Computed values

formula  space group  method  result
TiWSi4  No. 129  DFT-PBEsol  electronic density of states near the Fermi level (within about 0.4 eV) 0.388 states/eV per atom
LaYScGaC  No. 47  DFT-r2SCAN  volume 22.9 Å³/atom